Computed values

According to r2SCAN, tetragonal NaSr<sub>2</sub>Th<sub>2</sub>Os<sub>6</sub>Si<sub>6</sub> in I4/mmm, no. 139 has a shear modulus of elasticity of 45 GPa and a Young's modulus E of 107 GPa. According to r2SCAN, orthorhombic CaLaRu<sub>2</sub>Ge<sub>2</sub> in Pmma, no. 51 has a shear modulus of elasticity of 40 GPa and a Young's modulus E of 100 GPa.